Compound	Case	Method	Remark	Barrier height referenced to the adsorbed state [eV]	Energy of the transition state above the separated reactants [eV]	Reverse reaction barrier relative to the adsorbed product state [eV]	Energetic span of the reaction path, desorption included (largest rise from any state to a later one) [eV]
SiO2(101) surface (α-cristobalite) bearing 4.9 OH/nm² as single silanols	reaction O-H* + Mn(MeCp)(CO)3 → O-Mn(CO)3* + MeCpH (first ligand exchange), 1.63 nm² surface cell	RPBE//r2SCAN+rVV10	r2SCAN+rVV10 missed its lab check on barriers; a higher saddle may lie on the way	2.37	2.57	0.39	2.57